First-principles data

Calculations on Ru (Fm-3m) (in biaxial tension in (100), equal strains in the plane, free along its normal) with r2SCAN (remark: run without spin, though a magnetic state lies lower at the highest stress) yield an interatomic distance of the Ru-Ru neighbours stretched most by the load at 0% biaxial strain of 2.676 Å, an interatomic distance of the Ru-Ru neighbours stretched most by the load at 0.8% biaxial strain of 2.698 Å, an interatomic distance of the Ru-Ru neighbours stretched most by the load at 2% biaxial strain of 2.730 Å and an interatomic distance of the Ru-Ru neighbours stretched most by the load at 4% biaxial strain of 2.783 Å.